{"compound": "MoO3", "space_group": "P1, triclinic", "system": "point defect V_Mo[0] (site 2 of 4), in the molybdenum-rich limit, using a cell of 32 atoms", "method": "DFT-HSE06", "remark": "doubtful: it includes the strain energy of another functional's geometry", "energy of formation [eV]": 11.18}
{"compound": "Cs2PtP2", "space_group": "Cmcm, orthorhombic", "system": "point defect V_Cs[0] (14-fold site), 30 atoms per supercell, pure elements as reference", "method": "vdW-DF-cx", "remark": "doubtful: it includes the strain energy of another functional's geometry", "energy of formation [eV]": 2.09}
{"compound": "Cs2PSe5", "space_group": "P-1", "system": "neutral Cs vacancy (8-fold site), 32-atom cell, from the pure elements", "method": "DFT (LDA)", "remark": "doubtful: it includes the strain energy of another functional's geometry", "energy of formation [eV]": 3.81}
{"compound": "SnSi4", "space_group": "I-4m2, tetragonal", "system": "point defect V_Sn[0], in the tin-rich limit, using a cell of 30 atoms", "method": "MACE-MPA-0 (machine-learned potential)", "energy of formation [eV]": 1.79}
{"compound": "KNa2ScBr6", "space_group": "R3, rhombohedral", "system": "point defect V_Na[0] (site 2 of 2), 40 atoms per supercell, pure elements as reference", "method": "DFT-PBEsol", "energy of formation [eV]": 4.14}
{"compound": "PdSeO3", "system": "point defect V_Pd[0] in a sheet, 40 atoms per supercell, pure elements as reference", "method": "MS-PBEl", "remark": "doubtful: it includes the strain energy of another functional's geometry", "energy of formation [eV]": 1.90}
{"compound": "Ag8Al3", "space_group": "C2/m, monoclinic", "system": "point defect V_Ag[0] (site 2 of 4), in the aluminum-rich limit, using a cell of 33 atoms", "method": "DFT-HSE06", "remark": "doubtful: it includes the strain energy of another functional's geometry", "energy of formation [eV]": 0.65}
{"compound": "LiYB4H16", "space_group": "P-42m, tetragonal", "system": "point defect V_B[0], 44 atoms per supercell, pure elements as reference", "method": "PET-OMat-S (machine-learned potential)", "remark": "doubtful: it includes the strain energy of another functional's geometry", "energy of formation [eV]": 2.19}
{"compound": "Ti3FePd12", "space_group": "P-6m2", "system": "neutral Ti vacancy (site 1 of 2), 48-atom cell, from the pure elements", "method": "MS0", "remark": "doubtful: it includes the strain energy of another functional's geometry", "energy of formation [eV]": 4.42}
{"compound": "Nb2Mo3", "space_group": "R-3m, rhombohedral", "system": "point defect V_Mo[0] (next to 4 Mo and 4 Nb), in the niobium-rich limit, using a cell of 35 atoms", "method": "optPBE-vdW", "remark": "doubtful: it includes the strain energy of another functional's geometry", "energy of formation [eV]": 3.38}
{"compound": "TaW2MoSe8", "space_group": "P-6m2, hexagonal", "system": "point defect Mo_Se[0] (site 2 of 4), 36 atoms per supercell, pure elements as reference", "method": "DFT-r2SCAN", "remark": "doubtful: it includes the strain energy of another functional's geometry", "energy of formation [eV]": 5.06}
{"compound": "VSnS3Te", "space_group": "P3m1", "system": "neutral S-on-Sn antisite, 24-atom cell, from the pure elements", "method": "DFT (LDA)", "remark": "doubtful: it includes the strain energy of another functional's geometry", "energy of formation [eV]": 2.22}
{"compound": "Sr3Ca4Zn", "space_group": "P4/mmm", "system": "neutral Ca-on-Sr antisite (site 1 of 2), 32-atom cell, from the pure elements", "method": "DFT-r2SCAN", "energy of formation [eV]": -0.05}
{"compound": "YZn2Al2", "space_group": "I4/mmm", "system": "neutral Y-on-Al antisite, 25-atom cell, from the pure elements", "method": "DFT-PBEsol", "energy of formation [eV]": 2.07}
{"compound": "Sn4Ge3", "space_group": "P1", "system": "neutral Ge vacancy (site 6 of 6), 28-atom cell, Sn-rich", "method": "DFT-PBEsol", "energy of formation [eV]": 1.56}
{"compound": "CsRbMg2Bi2", "space_group": "P4mm, tetragonal", "system": "point defect V_Bi[0] (site 1 of 2), 24 atoms per supercell, pure elements as reference", "method": "DFT-r2SCAN", "energy of formation [eV]": 3.37}
{"compound": "BaGa2O4", "space_group": "Ama2, orthorhombic", "system": "point defect V_Ga[0], 42 atoms per supercell, pure elements as reference", "method": "PET-OMat-S (machine-learned potential)", "energy of formation [eV]": 7.62}
{"compound": "Ca2Zn7Ga", "space_group": "P-4m2, tetragonal", "system": "point defect Ga_i[0], 30 atoms per supercell, pure elements as reference", "method": "DFT-HSE06", "remark": "doubtful: it includes the strain energy of another functional's geometry", "energy of formation [eV]": 1.64}
{"compound": "CaPt2AlSi", "space_group": "P4/nmm", "system": "neutral C interstitial, 30-atom cell, from the pure elements", "method": "PET-OMat-S (machine-learned potential)", "energy of formation [eV]": 2.04}
{"compound": "ScInAlN3", "space_group": "P2/m", "system": "neutral N vacancy (next to 1 Al, 3 In and 2 Sc), 48-atom cell, from the pure elements", "method": "DFT-HSE06", "remark": "doubtful: it includes the strain energy of another functional's geometry", "energy of formation [eV]": 2.91}
{"compound": "Sc2BiTe", "space_group": "R3m, rhombohedral", "system": "point defect C_i[0], 28 atoms per supercell, pure elements as reference", "method": "MACE-MPA-0 (machine-learned potential)", "energy of formation [eV]": 1.57}
{"compound": "Co3Sn4", "space_group": "R-3m, rhombohedral", "system": "point defect V_Sn[0] (6-fold site), in the tin-rich limit, using a cell of 28 atoms", "method": "vdW-DF-cx", "remark": "doubtful: it includes the strain energy of another functional's geometry", "energy of formation [eV]": 3.92}
{"compound": "Zr5Sb3P", "space_group": "P6_3/mcm, hexagonal", "system": "point defect V_P[0], 36 atoms per supercell, pure elements as reference", "method": "r²SCAN+SOC", "remark": "doubtful: it includes the strain energy of another functional's geometry", "energy of formation [eV]": 1.61}
{"compound": "FeCo3", "space_group": "R-3m, rhombohedral", "system": "point defect V_Fe[0], in the iron-rich limit, using a cell of 36 atoms", "method": "DFT-PBEsol", "energy of formation [eV]": 1.87}
{"compound": "Ba2Pd4AuSb3", "space_group": "P-4m2", "system": "neutral Pd vacancy (site 2 of 3), 30-atom cell, from the pure elements", "method": "DFT-PBEsol", "energy of formation [eV]": 1.17}
{"compound": "Ti2Ru3Ga", "space_group": "P4/mmm, tetragonal", "system": "point defect V_Ti[0], 24 atoms per supercell, pure elements as reference", "method": "MACE-MPA-0 (machine-learned potential)", "energy of formation [eV]": 4.51}
{"compound": "SnGeSi6", "space_group": "Amm2", "system": "neutral Ge vacancy, 64-atom cell, from the pure elements", "method": "DFT-r2SCAN", "remark": "doubtful", "energy of formation [eV]": 3.55}
{"compound": "Ta2WV3C6", "space_group": "C2/m, monoclinic", "system": "point defect Ta_V[0] (site 2 of 2), 24 atoms per supercell, pure elements as reference", "method": "r²SCAN+SOC", "energy of formation [eV]": -0.22}
{"compound": "V6IrGa", "space_group": "Pm-3, cubic", "system": "neutral vanadium on the Ir site, 32 atoms per supercell, pure elements as reference", "method": "DFT (LDA)", "remark": "doubtful: it includes the strain energy of another functional's geometry", "energy of formation [eV]": 1.91}
{"compound": "Ta5Rh", "space_group": "Cmmm, orthorhombic", "system": "point defect Rh_Ta[0] (next to 2 Rh and 12 Ta), in the tantalum-rich limit, using a cell of 36 atoms", "method": "DFT-r2SCAN", "energy of formation [eV]": 0.90}
{"compound": "HfPd6Zn5", "space_group": "Cmmm", "system": "neutral Zn-on-Pd antisite (next to 2 Hf, 4 Pd and 6 Zn), 36-atom cell, from the pure elements", "method": "DFT-HSE06", "remark": "doubtful: it includes the strain energy of another functional's geometry", "energy of formation [eV]": 1.86}
{"compound": "CaLa2CoO6", "space_group": "R-3", "system": "neutral La vacancy, 30-atom cell, from the pure elements", "method": "DFT-PBEsol", "energy of formation [eV]": 10.35}